- C8H6N2O2Te4 (space group P-1, triclinic), biaxial ε_∥ = -1%, (010) plane: r²SCAN+D3(BJ) electronic density of states near the Fermi level (within about 0.4 eV) 0.086 states/eV per atom
- copper(II) molybdate (space group C2/c, monoclinic): rVV10 electronic density of states near the Fermi level (within about 0.4 eV) 0.375 states/eV per atom, spin polarization near the Fermi level -33.37 %, Hill shear modulus 21.80 GPa, VRH Young's modulus 58.80 GPa, highest spin moment of any atom 0.557 μB, Hill-averaged Poisson ratio 0.349
- Au7Pd2In2 (space group Immm, orthorhombic): r2SCAN meta-GGA electronic density of states near the Fermi level (within about 0.4 eV) 0.305 states/eV per atom
- C16H4I4Sb4 (space group P-1, triclinic), at 1.5 GPa: rVV10 electronic density of states near the Fermi level (within about 0.4 eV) 0.071 states/eV per atom